Calculated properties

We ran HSE06 on the point defect Be_Sn in α-Sn (1 out of 32) and found that its average DOS within approximately ±0.4 eV of the Fermi level is 0.230 states/eV per atom.